Computed values

## Sr5N2S2 [C2/m], (010) surface, 7.3 Å film
HSE06 results
ionization potential (IP): 3.34 eV

## NaO<sub>2</sub>Cl [C2/c, no. 15], (100) facet, 14.5 Å thick
HSE12 results
ionization potential (IP): 6.51 eV

## BaAgF<sub>5</sub> [P-1, no. 2], (010) facet, 13.5 Å thick
r2SCAN+D3(BJ)-ATM results
ionization potential (IP): 8.29 eV

## Cd2SnS2Se [P3m1], (11-20) surface, 7.9 Å film
SOGGA results
ionization potential (IP): 4.58 eV